Within PET-MAD-S 1.6 (machine-learned potential), Co3PdSi4 (space group R3) (at 4 GPa) is found to have a V/N of 11.2 Å³/atom.
ordered Sc0.5In0.5N (space group Pna2_1) was studied in HSE06, where its calculated lowest direct bandgap equals 3.267 eV.
GaAl3N2P2 (space group Pm) was studied in GW (G0W0@PBE), where its calculated bandgap energy equals 1.61 eV.
Within HSE06@PBE, Li5SbO5 (space group C2/m) is found to have a calculated bandgap energy of 4.58 eV.
CaPbTi2O6 (space group P4/mmm) was studied in PBE (remark: doubtful: it includes the strain energy of another functional's geometry), where its formation energy equals -2.67 eV/atom.
Within SevenNet-0 (machine-learned potential), In2GaAlS6 (space group R3) is found to have a bulk modulus K of 64 GPa.
A two-dimensional crystal of ZrSn3S8 was studied in PBE, where its conduction band minimum below the vacuum level equals 5.93 eV.
ordered Si0.5Ge2.5N4 (space group Pm) (+2.4% uniaxial strain along [010]) was studied in PBE, where its uniaxial tensile stress (negative in compression) equals 8.399 GPa.
face-centered cubic Pt was studied in PBEsol, where its average DOS within approximately ±0.2 eV of the Fermi level equals 1.816 states/eV per atom, its ⟨vF⟩ equals 4.219 10⁵ m/s, its VRH shear modulus G equals 69.02 GPa, its VRH-averaged elastic modulus E equals 191.9 GPa, its c11 equals 359.9 GPa and its c12 equals 255.4 GPa. Experiment gives Pt (Fm-3m) a shear modulus of 60.9 GPa (annealed), a Young's modulus of 167 GPa (293 K), a C11 of 346.7 GPa (fcc, 298 K) and a C12 of 251 GPa (fcc).
ordered Al0.75Ga0.25As (space group P-43m) (-2.25% biaxial strain in the (111) plane) was studied in revPBE+D3(BJ), where its calculated lowest direct bandgap equals 1.198 eV. Experiment gives unstrained Al0.75Ga0.25As (alloy, F-43m) a smallest direct gap of 2.42 eV (300 K, Schottky barrier photoresponse).
BaTiO2S (space group P4/mmm) was studied in PBEsol, where its c13 equals 40.48 GPa, its c33 equals 211.8 GPa, its c44 equals 55.22 GPa, its Poisson's ratio νH in the Hill approximation equals 0.253, its polycrystalline longitudinal sound velocity equals 6.553 km/s and its polycrystalline transverse sound velocity equals 3.767 km/s.
Within PET-OMat-S (machine-learned potential), NiAs-type PtSn (-2% uniaxial strain along [11-20]) is found to have an energy relative to the unstrained structure of 1.896 meV/atom and a uniaxial tensile stress (negative in compression) of -1.323 GPa.